HSE run on HgZnSe2(100) in Pna2_1, 14.3 Å thick film finished: average nearest-neighbor distance = 2.482 Å, film thickness (nucleus to nucleus) = 12.60 Å, shortest interatomic distance d_min = 2.352 Å
r²SCAN run on RuRh4Pt4(100) in I4/mmm, 12.2 Å thick film finished: average nearest-neighbor distance = 2.625 Å, film thickness (nucleus to nucleus) = 10.75 Å, shortest interatomic distance d_min = 2.555 Å